ZrF4 + Si2H6 → Zr(SiH3)F3 + SiH3F (silylation, gas phase) / transition-state theory with Eckart tunneling on CCSD(T)//ωB97X-D3(BJ) (remark: not checked against measurements; its basis overbinds saddles with such heavy atoms, so the barrier is probably too low) / log10 k at 100 °C (high-pressure limit, k in cm³ molecule⁻¹ s⁻¹) -34.0 / log10 k at 200 °C (high-pressure limit, k in cm³ molecule⁻¹ s⁻¹) -29.7 / log10 k at 300 °C (high-pressure limit, k in cm³ molecule⁻¹ s⁻¹) -26.9 / log10 k at 400 °C (high-pressure limit, k in cm³ molecule⁻¹ s⁻¹) -24.9
MoOCl2 adsorbate on a Mo/Si-terminated (110) slab of tetragonal MoSi2 / rev-vdW-DF2 (remark: this method missed its lab check on binding energies) / ΔG of adsorption at 200 °C and a pressure of 10 Pa, harmonic adsorbate model -3.02 eV / ΔG of adsorption at 300 °C and a pressure of 10 Pa, harmonic adsorbate model -2.70 eV / ΔG of adsorption at 400 °C and a pressure of 10 Pa, harmonic adsorbate model -2.39 eV